MgZnTiO$_4$ (Cm) / HSE06 / calculated VBM–CBM gap: 4.07 eV
Cr$_4$AuGeC$_2$ (P-6m2) / HISS / calculated VBM–CBM gap: 0.00 eV
Nb$_4$Mn (I4/m), in the V$_4$Mn lattice / PBEsol / calculated VBM–CBM gap: 0.00 eV
dicalcium stannate (Pbam) / r2SCAN / calculated VBM–CBM gap: 3.46 eV; vs lab value: band gap 5.05 eV